DFT results

formula; space group; system; method; remark; ¹⁰¹Ru isotropic hyperfine constant [MHz]; axial component b of the ¹⁰¹Ru hyperfine tensor (A∥ = A_iso + 2b) [MHz]
rutile TiO2; P42/mnm, No. 136; Ru-for-Ti substitution (RuTi), charge +3, spin 1/2, about Cs symmetry, nucleus: Ru with 6 O at 1.74 to 2.13 Å, part of the defect and with the most spin; HSE; "transition-metal guests' couplings missed their lab check; the orbital term is left out, and may be large"; 71.1; 32.1